DFT results

A Be atom occupying a Dy lattice site in bixbyite dysprosium sesquioxide (site 8a, first coordination shell 6 × O, average site–O distance 2.28 Å) was studied in DFT (r2SCAN) (remark: this charge state isn't settled), where its distance from the Be atom to its nearest neighbour, O (charge +3) equals 1.65 Å, its displacement of the Be atom from the lattice site (charge +3) equals 0.92 Å, its distance from the Be atom to its nearest neighbour, O (charge +2) equals 1.67 Å, its displacement of the Be atom from the lattice site (charge +2) equals 0.84 Å, its distance from the Be atom to its nearest neighbour, O (charge 0) equals 1.60 Å and its displacement of the Be atom from the lattice site (charge 0) equals 1.06 Å.
Within hybrid DFT (HSE06), a Be atom occupying a Mg lattice site in orthorhombic MgZnO2 (#26) (atomically ordered alloy) (remark: this charge state isn't settled) is found to have a distance from the Be atom to its nearest neighbour, O (charge +2) of 1.59 Å, a displacement of the Be atom from the lattice site (charge +2) of 0.29 Å, a distance from the Be atom to its nearest neighbour, O (charge 0) of 1.70 Å and a displacement of the Be atom from the lattice site (charge 0) of 0.04 Å.